{"formula": "monoclinic NaAu3S2", "sg": "C2/m", "xc": "r²SCAN+rVV10", "calculated band gap [eV]": 1.34}